DFT results

According to RPBE//r2SCAN+rVV10, the etch reaction CuCl(s) + CH3COOH(g) → Cu(CH3COO)(g) + HCl(g) of CuCl(s) (F-43m) (remark: only r2SCAN+rVV10 has a lab check's verdict) has an overall reaction energy per atom removed of 2.18 eV. At the r2SCAN + T-matrix and Boltzmann transport level, a $\mathrm{Mg_{i}}$ center in AlN (charge +2, no free-carrier scattering, 1e20 defects/cm³) (remark: this method missed its lab check on dopants that give free carriers; the defect's scattering is probably a little low) shows a lattice thermal conductivity at 300 K (perpendicular to c) of 193 W/(m K) and a lattice thermal conductivity at 300 K (along c) of 169 W/(m K). According to r2SCAN+rVV10, untwisted (0°) bilayer InSe under in-plane interlayer translation from AbbA BccB to AbbA CaaC (at +1% biaxial strain, sites lettered from the bottom, anions in capitals) (remark: this method missed its lab check) has a width of a shear domain wall (Frenkel-Kontorova model) of 3.49 nm. According to r2SCAN+rVV10, the 180° polarization domain wall on the (110) plane of orthorhombic HfO$_2$ (space group No. 29, Pca2_1) (with the tetragonal pattern reversed and the polar layers shifted by half a cell) (remark: not checked against measurements) has a computed band gap (of a single domain, on the supercell's k-mesh) of 4.99 eV, a computed band gap (with the walls, on the supercell's k-mesh) of 4.34 eV, a valence band edge relative to a single domain's of 0.26 eV and a conduction band edge relative to a single domain's of -0.39 eV.